With DD-RSH-CAM, we obtain for triclinic C₈H₉N₃O₂S₂ in P1̄, triclinic a calculated lowest direct band-gap energy E_dir of 5.105 eV.
Calculations on monoclinic Mg₂ZnHg₃O₆ in C2/m, monoclinic with HSE (remark: doubtful) yield an average electron effective mass of 0.41 mₑ.
With r2SCAN-L, we obtain for tetragonal AlPd₆Te in P4/mmm, tetragonal a formation energy per atom of -0.36 eV/atom.
Calculations on orthorhombic BeHg₂Te₃ in Cmc2₁, orthorhombic with mBJ yield a threshold energy for strong absorption (10 per micrometer) of 2.116 eV, an optical reflectivity at a wavelength of 589 nm of 35.31 %, a RI at 589 nm of 3.873, an extinction coefficient κ (λ = 589 nm) of 0.449, a RI at 193 nm of 1.620 and an extinction coefficient κ (λ = 193 nm) of 2.290.
Calculations on monoclinic La₇YO₁₂ in Pm, monoclinic with GGA-PBEsol yield an average volume per atom of 15.1 A^3/atom.
With GGA-PBEsol, we obtain for orthorhombic LaYbSe₂S in Cmc2₁, orthorhombic an average volume per atom of 24.9 A^3/atom.
With OFR2, we obtain for rhombohedral MgSn₂P₂ in R3̄m, rhombohedral an average volume per atom of 21.8 A^3/atom.
Calculations on hexagonal LaYNi₄Ga₂ in P6̄m2, hexagonal (+3.6% biaxial strain in the (0001) plane, other dimensions held) with HLE17 yield a near-Fermi-level density of states (DOS, window half-width ≈ 0.2 eV) of 0.793 states/eV per atom.
Calculations on trigonal W₂SnS₆ in P3m1, trigonal (-3% biaxial strain in the (0001) plane) with HSE06+D3(BJ) yield a calculated electronic band gap of 0.46 eV.
With SG4, we obtain for Pt5AgSe in P4/mmm an average volume per atom of 16.1 A^3/atom.
With MACE-MPA-0 (machine-learned potential), we obtain for tetragonal Mg₅Zr₄ in I4/mmm, tetragonal (-2% biaxial strain in the (110) plane) a strain energy E_s of 4.775 meV per atom and an average in-plane normal stress (+ tensile, − compressive) of -1.766 GPa.
Calculations on hexagonal SrPdAl in P6̄2m, hexagonal with GGA-PBEsol yield a near-Fermi-level density of states (DOS, window half-width ≈ 0.2 eV) of 0.561 states/eV per atom, a Hill shear modulus of 24.48 GPa, a Hill Young's modulus E_H of 65.27 GPa, a second-order elastic constant C11 of 84.18 GPa, a second-order elastic constant C12 of 49.70 GPa and a second-order elastic constant C13 of 53.99 GPa.